Computed values

HSE06 on r²SCAN geometries run on amorphous In-Ga-Zn oxide (In:Ga:Zn = 2:1:1), O atom (bonded to 3 In and 1 Zn; to 4 In without the defect; 3.85 Å from the defect) at interstitial H (charge +1; as a hydroxyl; nearest metals Ga at 2.4 Å, In at 2.5 Å, Zn at 2.6 Å, In at 2.6 Å and Zn at 3.0 Å) (remark: such values missed their lab check; a learned potential made the glass) finished: ¹⁷O quadrupolar coupling constant C_Q = -3.99 MHz